Simulation summary

Formula, Space group, System, Theory, Result
Li2BaTiO4, I-42m, -, MACE-MPA-0 (machine-learned potential), lowest optical-branch frequency at the BZ center (negative for an imaginary mode) 137.2 1/cm
CuRhZn4, "I4/mmm, #139", -, DFT (PBEsol), lowest optical-branch frequency at the BZ center (negative for an imaginary mode) 49.91 1/cm
Pb2ZnMgBr8, "C2/m, #12", -, PET-MAD-S 1.6+D3(BJ) (machine-learned potential), lowest optical-branch frequency at the BZ center (negative for an imaginary mode) 31.08 1/cm
PtCuWV, "Pmmm, #47", -, HSE06 hybrid DFT, lowest optical-branch frequency at the BZ center (negative for an imaginary mode) 106.5 1/cm
Ti3Pd3GeSi2, P-62m, -, DFT (PBEsol), lowest optical-branch frequency at the BZ center (negative for an imaginary mode) 101.5 1/cm
Be2Zn2STe3, Pmm2, -, DFT (PBEsol), lowest optical-branch frequency at the BZ center (negative for an imaginary mode) 50.24 1/cm; mean electronic dielectric constant ε∞ 7.811; directionally averaged long-wavelength refractive index 2.795
ZrSi2CGe2, Imm2, -1.5% biaxial strain in the (100) plane, PET-OMat-S (machine-learned potential), lowest optical-branch frequency at the BZ center (negative for an imaginary mode) 49.12 1/cm
CuLi4, "I4/mmm, #139", -, DFT (PBEsol), lowest optical-branch frequency at the BZ center (negative for an imaginary mode) 88.40 1/cm
Ag4Au, "I4/m, #87", -, DFT (PBEsol), lowest optical-branch frequency at the BZ center (negative for an imaginary mode) 92.97 1/cm
GaRu3NbTi, "Amm2, #38", "+3% [001] uniaxial strain, lateral dimensions fixed", DFT (PBEsol), lowest optical-branch frequency at the BZ center (negative for an imaginary mode) 115.5 1/cm
Cd3Se2Te, "Imm2, #44", -, DFT (PBEsol), lowest optical-branch frequency at the BZ center (negative for an imaginary mode) 36.72 1/cm
CsSiTe3, "P-1, #2", -, HSE06 hybrid DFT, lowest optical-branch frequency at the BZ center (negative for an imaginary mode) 28.46 1/cm
W2InScO8, "P-3m1, #164", -, PET-OMat-S (machine-learned potential), lowest optical-branch frequency at the BZ center (negative for an imaginary mode) 21.75 1/cm
AgGaTe4, "P2/m, #10", at a pressure of 1 GPa, r2SCAN meta-GGA, lowest optical-branch frequency at the BZ center (negative for an imaginary mode) 46.18 1/cm
half-Heusler NaMgP, F-43m, -, DFT (PBEsol), lowest optical-branch frequency at the BZ center (negative for an imaginary mode) 244.2 1/cm; orientation-averaged phonon thermal conductivity at 300 K 6.575 W m-1 K-1; Tr(κL)/3 at 300 K with zero isotopic mass variance 6.685 W m-1 K-1
NO2, Im-3, at 4 GPa, r2SCAN+D3(BJ), lowest optical-branch frequency at the BZ center (negative for an imaginary mode) 94.89 1/cm
Cd6S5Se, "C2/m, #12", -, PET-MAD-S 1.6 (machine-learned potential), lowest optical-branch frequency at the BZ center (negative for an imaginary mode) 70.04 1/cm
SnAl2Rh2, "P-3m1, #164", -, DFT (PBEsol), lowest optical-branch frequency at the BZ center (negative for an imaginary mode) 121.9 1/cm
InK2RbCl4, "P2/m, #10", +0.75% isotropic strain within the (001) plane, r2SCAN meta-GGA, lowest optical-branch frequency at the BZ center (negative for an imaginary mode) 20.74 1/cm; mean electronic dielectric constant ε∞ 2.722; directionally averaged long-wavelength refractive index 1.650
HfZr4Se10, P-3m1, -, r2SCAN+rVV10, lowest optical-branch frequency at the BZ center (negative for an imaginary mode) 13.64 1/cm
AlBiF6, "R-3, #148", at a pressure of 12 GPa, PET-MAD-S 1.6 (machine-learned potential), lowest optical-branch frequency at the BZ center (negative for an imaginary mode) 77.72 1/cm
ScRbO2, "P6_3/mmc, #194", [1-100] axis strained uniaxially by -1%, PET-OMAD-S (machine-learned potential), lowest optical-branch frequency at the BZ center (negative for an imaginary mode) 68.06 1/cm
Au3VY2, "R-3m, #166", -, DFT (PBEsol), lowest optical-branch frequency at the BZ center (negative for an imaginary mode) 20.67 1/cm
Au2RbCsTe2Se4, "C2, #5", "+1% [100] uniaxial strain, lateral dimensions fixed", r2SCAN meta-GGA, lowest optical-branch frequency at the BZ center (negative for an imaginary mode) 14.29 1/cm; mean electronic dielectric constant ε∞ 6.386; directionally averaged long-wavelength refractive index 2.527
BeSrBaAs2, "Cmc2_1, #36", -, DFT (PBEsol), lowest optical-branch frequency at the BZ center (negative for an imaginary mode) 48.30 1/cm
IrNb5, "Cmmm, #65", -, r2SCAN meta-GGA, lowest optical-branch frequency at the BZ center (negative for an imaginary mode) 103.8 1/cm
AlGa2InSb4, "R3m, #160", -, SevenNet-0 (machine-learned potential), lowest optical-branch frequency at the BZ center (negative for an imaginary mode) 31.09 1/cm
ZrCoAs, F-43m, -, DFT (PBEsol), lowest optical-branch frequency at the BZ center (negative for an imaginary mode) 222.8 1/cm; mean electronic dielectric constant ε∞ 18.01; orientation-averaged phonon thermal conductivity at 300 K 21.48 W m-1 K-1; Tr(κL)/3 at 300 K with zero isotopic mass variance 22.11 W m-1 K-1; directionally averaged long-wavelength refractive index 4.244; ne − no 0.000
Mg4CsAs3, "P4/mmm, #123", -, DFT (PBEsol), lowest optical-branch frequency at the BZ center (negative for an imaginary mode) 39.33 1/cm
Nb5Pb, Cmmm, -, r2SCAN meta-GGA, lowest optical-branch frequency at the BZ center (negative for an imaginary mode) 84.21 1/cm
TaRbSCl4, "C2, #5", -2% isotropic strain within the (010) plane, r2SCAN meta-GGA, lowest optical-branch frequency at the BZ center (negative for an imaginary mode) 46.05 1/cm; mean electronic dielectric constant ε∞ 3.262; directionally averaged long-wavelength refractive index 1.806
Ba3As2O8, R-3m, on the lattice of Ba3Ta2O8, DFT (PBEsol), lowest optical-branch frequency at the BZ center (negative for an imaginary mode) 18.00 1/cm; mean electronic dielectric constant ε∞ 3.451; directionally averaged long-wavelength refractive index 1.858; ne − no 0.023